| Formula | System | Method | Remark | Si-O distance at the transition state (a bond that the reaction forms) [Å] | O-H distance at the transition state (a bond that the reaction forms) [Å] | Ge-H distance at the transition state (a bond that the reaction forms) [Å] | O···H distance in the TS, shorter of the two bonds that break [Å] | O···H distance in the TS, longer of the two bonds that break [Å] | Silicon–germanium separation in the transition state for the bond that breaks [Å] |
|---|---|---|---|---|---|---|---|---|---|
| (2×1)-reconstructed Si0.5Ge0.5(100) surface with each dimer atom terminated by one hydrogen atom | etch step (*Ge)(*Si)Si(OH)2 + H2O(g) + H2O(g) → (*Si)Si(OH)3 + *GeH + H2O(g) (H2O breaking the Si-Ge back bond, with a second H2O as the proton's relay; once the site has reacted with 1 H2O), at the Si initially bonded to O at 1.64 and 1.65 Å, Si at 2.36 Å and Ge at 2.40 Å, breaking its 2.40 Å bond, 1.22 nm² cell | r2SCAN+rVV10 | one random arrangement of the alloy | 1.66 | 0.99 | 2.15 | 1.05 | 1.85 | 3.63 |